Calculated properties

Task: estimate the rev-vdW-DF2 result for an ordered monolayer of the carboxylic acid C13H26O2 (R-COOH → RCOO* + H*, R = dodecyl, H* on a surface anion) on pristine (10-10) face of AlN (packing density 4.32 molecules/nm², 2 per supercell) (remark: this kind of calculation missed its lab check; such tilts were far too large).
Answer: average cant angle of the tails, measured from the surface normal 37.5 degrees